Simulation summary

an N vacancy with added F near the interface of Al2SiO5 on GaN(0001), 1.5 Å into the GaN from interface 1, the Ga face, (0001), of GaN against Al2SiO5 by r2SCAN meta-GGA (remark: one site in one model; the defect moves or rebonds away from this site; its depth differs with its charge; not checked against measurements) -> E_bind(F) (isolated-atom reference, exothermic positive, EF = E_CBM of GaN) 4.89 eV